r2SCAN meta-GGA gives an O atom (neighbours Zn at 1.89 Å (which has 4 O), Ga at 1.89 Å (5 O), In at 2.20 Å (6 O), In at 2.49 Å (5 O); 3.98 Å from the defect) at an O vacancy holding one H (charge +1; as H on metal; the missing O was bonded to 3 In and 1 Zn; nearest metals Zn at 2.1 Å, In at 2.1 Å, In at 2.6 Å, In at 2.8 Å and Ga at 3.0 Å) in amorphous form of InGaZnO<sub>4</sub> (remark: not checked against measurements; a learned potential made the glass; the structure isn't a minimum in HSE06; without the cell's charged background, about 0.2 eV higher per unit of positive charge; with the core hole its sign may differ) an initial-state O 1s binding energy relative to the average for oxygen in the defect-free film of -0.28 eV and an initial-state contribution to the O 1s binding energy shift, referenced to the same atom with no defect present of 0.30 eV. PBEsol ΔSCF on r2SCAN+rVV10 geometries gives a surface Si atom (bonded to 2 Si and 4 Ti, and to 2 Si of the adsorbate; 0.1 Å above the adsorbate-free surface's top heavy atom) beside intact adsorbed Si2H6 on bare, unpassivated (001) surface of the C54 polymorph of TiSi<sub>2</sub> (coverage 0.64 per nm²) (remark: its lab check passed, but had no case like this; the thin slab distorts; the surface is metastable, as it has a lower form; partly dissociated, with a bond stretched by over 18%; at best metastable, as a reacted form is lower) a Si 2p3/2 binding energy (referenced to the Fermi level, calibrated to one measured line) of 99.66 eV and a ΔBE(Si 2p3/2) vs. the substrate peak of 0.50 eV. LAK on r2SCAN geometries predicts that an O atom (bonded to 3 Ga; 2.76 Å from the defect) at interstitial H (charge -1; as a hydroxyl; nearest metals Zn at 2.3 Å, Zn at 2.4 Å, Ga at 2.7 Å, Zn at 2.7 Å and Ga at 2.7 Å) in amorphous indium gallium zinc oxide with an atomic ratio of In:Ga:Zn = 2:2:1 (remark: such values missed their lab check; a learned potential made the glass; the structure isn't a minimum in HSE06; metals trap two of the electrons, and in HSE06 such forms are almost never as stable as charge +1) has a ¹⁷O NMR quadrupolar coupling parameter C_Q of 4.43 MHz. PBE0-D3(BJ)//ωB97X-D3(BJ) predicts that gaseous C2F6 (name: hexafluoroethane) has a vertical ionisation energy (VIE) of 13.86 eV and an adiabatic ionization potential of 12.14 eV. DFT-LDA gives a (110) superlattice of rutile TiO2 and HfO2 (3 and 1 cation planes in turn, stress-free, space group Pm, the ideal rutile cell's axes a ≤ b) (remark: the same calculation in r2SCAN+rVV10 missed its lab check; the rutile cell can't hold a distortion that may lower it; the cell is polar, so this may be a frozen ferroelectric's response; its symmetry isn't settled; undoped rutile TiO2 comes out much too soft) a soft-mode wavenumber along a of 128 1/cm, a b-axis soft-mode frequency of 128 1/cm, a soft phonon frequency for polarization along c of 46 1/cm, a fraction of the a-axis ionic permittivity due to the soft mode of 0.58, a soft-mode dielectric strength normalised to the sum over all polar phonons (E ∥ b) of 0.58 and a soft-mode share of the c-axis lattice permittivity of 0.26. PBE0-D3(BJ)//ωB97X-D3(BJ) predicts that the gas-phase dissociative electron attachment e⁻ + Zr(OMe)4(OH2) → Zr(OMe)3(OH2)⁻ + OCH3 (remark: not checked against measurements) has a 0 K thermochemical limit for the reaction of 4.43 eV. PBE0-D3(BJ) predicts that the gas-phase reaction In(OMe) → In + OMe (remark: not checked against measurements; spin-orbit coupling is treated only roughly) has a ΔH<sub>diss</sub>(298 K) of the bond of 313.4 kJ/mol and an entropy of reaction at 298 K and 1 bar of 101 J/(mol K). PBE0-D3(BJ)//ωB97X-D3(BJ) predicts that the gas-phase dissociative ionization e⁻ + NH2F → NHF⁺ + H + 2 e⁻ (remark: not checked against measurements; a ground state's spin is unsure) has a 0 K thermochemical limit for the reaction of 15.39 eV.